Formula & Case & Theory & Remark & Result \\
\hline
Li-site Sc at the (11$\bar{2}$0) 180° domain boundary in R3c LiNbO$_3$ & wall of Y type, charge +2, defect at (0.25, 0.25, 0.25) in the non-polar parent phase's rhombohedral cell, coverage of one defect per 82 Å² of wall & r2SCAN on r2SCAN+rVV10 geometries & not checked against measurements; uncorrected for its images' field, which can attract the wall & defect-to-DW binding energy (positive means attraction) 0.018 eV; magnitude of the energy change of the defect from one domain to the other 0.001 eV \\
4H-SiC & complex of O in an interstitial position and a native C interstitial (O$_\text{i}$–C$_\text{i}$), lowest formation energy configuration for each q & DD-r2SCAN & not checked against measurements & V$_{rel}$ (q = 0) 17.9 Å3; formation energy sensitivity to equibiaxial tensile strain in the (001) plane for the defect with charge 0, ∂E$_{form}$/∂ε -300 meV/%; lowest slope of formation energy vs. tensile strain among defect orientations, uniaxial stress along [100], charge 0 -172 meV/%; dE_f/dε for uniaxial stress ∥ [100] (ε > 0 in tension, q = 0, max. over orientations) -21 meV/% \\